First-principles data

formula & space group & method & result \\
\hline
Mg2ZnF6 & Pnnm & r2SCAN & ion-clamped dielectric constant 2.05; lattice contribution to the static dielectric constant 3.16; refractive index n 1.43; Δn 0.040; normal-incidence reflectance below the band gap 0.032; electronic polarizability 6.41 Å³ per formula unit \\
TiRuRhAl & F-43m & HSE06 & ion-clamped dielectric constant 33.9; refractive index n 5.82; Δn 0.000; normal-incidence reflectance below the band gap 0.500; electronic polarizability 12.1 Å³ per formula unit \\
spinel ZnSc2O4 & - & r2SCAN & ion-clamped dielectric constant 4.15; lattice contribution to the static dielectric constant 11.3; refractive index n 2.04; Δn 0.000; normal-incidence reflectance below the band gap 0.117; electronic polarizability 10.2 Å³ per formula unit \\
TlGeS2 & Pnma & HSE06 & ion-clamped dielectric constant 6.88; refractive index n 2.62; Δn 0.066; normal-incidence reflectance below the band gap 0.201; electronic polarizability 16.0 Å³ per formula unit \\